| Formula | Method | Remark | Result |
|---|---|---|---|
| terbium(10-11) on top of gallium(001), coincidence cell 3 | r2SCAN+rVV10 | - | work of separation 2.73 J/m²; shortest distance across 2.81 Å; contact potential -1.06 eV |
| niobium(110) on top of Ag2BaSnSe4(010) | r2SCAN+rVV10 | this method failed a lab check: work of separation | work of separation 2.33 J/m² |
| R-3m CuFeO2(01-12) on I-4 ZnIn2Se4(100) | r2SCAN+rVV10 with HSE06 band edges | - | valence offset (film less substrate) 0.616 eV; conduction offset (film less substrate) 0.515 eV |
| P6/mmm LaCu2(10-10) on F-43m InP(110) | r2SCAN+rVV10 | this method failed a lab check: work of separation | work of separation 2.08 J/m² |